DFT results

Within PET-OMat-S (machine-learned potential), tetragonal V<sub>6</sub>CoSi<sub>7</sub> (vanadium cobalt silicide) in P4/mmm, #123 (remark: without LO-TO splitting) is found to have a highest Γ-point phonon frequency of 382 cm^-1.
Within EAM (force field), monoclinic intermetallic Co<sub>4</sub>Pd<sub>3</sub>Pt<sub>2</sub> in C2/m, #12 (remark: without LO-TO splitting) is found to have a highest Γ-point phonon frequency of 236 cm^-1.
Within GGA-PBEsol, trigonal intermetallic CoCu in P-3m1, #164 (remark: without LO-TO splitting) is found to have a highest Γ-point phonon frequency of 288 cm^-1.
monoclinic intermetallic Pt<sub>2</sub>NiAgGa<sub>4</sub> in Pm, #6 was studied in GGA-PBEsol (remark: without LO-TO splitting), where its highest Γ-point phonon frequency equals 223 cm^-1.